Crystal, Functional, Remark, Adatom–Ru bond length (shortest) at the lowest-barrier diffusion transition state [Å], Vertical distance above the clean surface's outermost atom at the saddle of the minimum-barrier hop [Å], Bader charge at the saddle point for the most favorable hop [e], Absolute Hirshfeld spin moment of the adatom at the saddle point of the easiest hop [μ_B]
"lone Co adatom on the Zr-alloyed Ru(0001) surface, with Zr in 25% of top-layer sites", r²SCAN+rVV10, the added element's arrangement is assumed, 2.26, 1.66, -0.03, 2.09